Simulation summary

Ru(CH$_2$CHCHCH$_2$)(CO)$_3$(a) → Ru(CH$_2$CHCHCH$_2$)(CO)$_2$(a) + CO(a) on hydrogen-precovered ruthenium (0001) at 10.1 H nm⁻², cell cross-section 1.59 nm^2
functional: harmonic transition-state theory on optB88-vdW//rev-vdW-DF2
remark: the same calculation in rev-vdW-DF2 missed its lab check on clean surfaces' barriers; a ligand is bound by another atom than usual; the search may have missed a lower arrangement of the layer; may be too fast, as any rise to the separated fragments isn't counted
log10 of the forward rate constant in s⁻¹ (200 °C): 9.1
log10 of the forward rate constant in s⁻¹ (300 °C): 9.8
log10 of the forward rate constant in s⁻¹ (400 °C): 10.3

reaction Zr(CH3)Cp2* → ZrCp2* + CH3* on Si-terminated ZrSi2(021) (axes c < a < b)
functional: harmonic transition-state theory on rev-vdW-DF2
remark: this method missed its lab check on barriers
log10 of the forward rate constant in s⁻¹ (200 °C): 6.5
log10 of the forward rate constant in s⁻¹ (300 °C): 7.6
log10 of the forward rate constant in s⁻¹ (400 °C): 8.4
log10 of the backward rate constant in s⁻¹ (300 °C, per site at unit coverages): -2.7